Calculated properties

Task: estimate the r²SCAN on r²SCAN+rVV10 geometries result for a surface Mo atom (bonded to 10 Mo, and to O and C of the adsorbate; 0.1 Å above the adsorbate-free surface's top heavy atom) beside the adsorbed product of the step Cu(acac)2 → Cu(acac)* + acac* on bare Mo(110) surface (adsorbed at an areal density of 0.89/nm²) (remark: the product may have lower forms).
Answer: ground-state Bader charge of Mo 0.40 e and QTAIM charge of Mo in the presence of the core hole, including the hole's charge -0.04 e